Formula; Space group; System; Method; Remark; Result
NdTlS2; #166; Mg atom occupying a Nd lattice site; HSE06 hybrid DFT; 4f levels left out; "(0/-) level relative to the valence band maximum 0.00 eV; (0/-) level's depth below the conduction band minimum 2.16 eV"
Pt5Pd2Zr; #139; (001) surface plane, top layer 2 Pt, then ZrPt; r2SCAN meta-GGA; -; workfunction 5.03 eV
In4Au2Ba3; #12; (20-1) surface plane, top layer Au, then Ba and, on the other side, top layer Ba, then In; r2SCAN meta-GGA; -; "surface energy averaged over both terminations 0.67 J/m²; tensile surface stress averaged over both faces and all in-plane directions 0.1 N/m"
spinel Rh2ZnO4; -; Al atom occupying a Zn lattice site; DD-RSH-CAM; further charges may be stable; "(+/0) level relative to the valence band maximum 3.07 eV; (+/0) level's depth below the conduction band minimum 0.62 eV"
SrB3F12; #176; (10-12) surface plane, top layer 2 F, then BF2; r2SCAN meta-GGA; The work function lies outside the usual range, so it may be wrong; "surface energy averaged over both terminations 0.18 J/m²; tensile surface stress averaged over both faces and all in-plane directions 0.2 N/m"
Al8Au4SrSi; #99; (001) surface plane, top layer a half-occupied layer of Sr, then Si; r2SCAN meta-GGA; -; workfunction 2.33 eV
wurtzite GaN; #186; As atom occupying a N lattice site next to a Ca atom occupying a Ga lattice site; HSE06 hybrid DFT; "As_N–Ca_Ga(+4) can rearrange into a lower defect; As_N–Ca_Ga(+4) may not be converged; As_N–Ca_Ga can rearrange into a lower defect; the host may rearrange around As_N–Ca_Ga(+4)"; association energy (energy released on pairing) for Fermi level at the valence band maximum 1.76 eV
Ga2CaSe4; #97; La atom occupying a Ca lattice site, in the growth that favours it most; r2SCAN+rVV10 with HSE06 band edges; further charges may be stable; "energy of formation for net charge +1 with the electron chemical potential at the VBM -1.34 eV; energy of formation for net charge -1 with the electron chemical potential at the VBM 3.60 eV; energy of formation for net charge -2 with the electron chemical potential at the VBM 6.89 eV"
NpS2Cl2; C2/m; -; r2SCAN+rVV10; -; abs(m_spin) on Np (SOC) 2.84 Bohr magnetons
Ag2HgSiTe4; I-42m; (112) surface, ending in Te over Ag2HgSi, from the bulk band edges; r2SCAN+rVV10; -; VBM depth below vacuum 5.71 eV
Ba2MnTaO6; I4/mmm; (101) surface, ending in half a plane of Mn over BaO2; r2SCAN+U; -; m_loc of the uppermost Mn sites 2.96 Bohr magnetons
alpha-Al2O3; #167; Ge atom occupying an Al lattice site next to a Zr atom occupying an Al lattice site; r2SCAN meta-GGA; -; "metastable (2+/+) level relative to the valence band maximum 4.38 eV; metastable (+/0) level relative to the valence band maximum 3.34 eV"
ZrCs2F6; #164; vacant F site; r2SCAN with HSE06 band edges; -; "(+/0) level relative to the valence band maximum 7.13 eV; (+/0) level's depth below the conduction band minimum 2.09 eV; (0/-) level relative to the valence band maximum 8.62 eV; (0/-) level's depth below the conduction band minimum 0.60 eV"
monoclinic double perovskite NbYSr2O6; -; -; r2SCAN meta-GGA; -; E_form -3.39 eV/atom
MgBaTe2; #62; Mg interstitial, in the growth that favours it most; r2SCAN+rVV10 with HSE06 band edges; further charges may be stable; energy of formation for net charge +2 with the electron chemical potential at the VBM -1.37 eV
marcasite-type RuP2; -; Si atom occupying a P lattice site, in the growth that favours it most; r2SCAN with HSE06 band edges; further charges may be stable; E_form (E_F at midgap) 0.99 eV